DFT results

At the PET-MAD-S 1.6+D3(BJ) (machine-learned potential) level, Cs1 Fr1 I6 K1 La1 (F-43m, #216) (remark: doubtful: the cell and its end members may not have kept one structure) shows an energy of mixing from Fr2KLaI6 and Cs2KLaI6 in the Fm-3m structure of 0.442 meV/atom.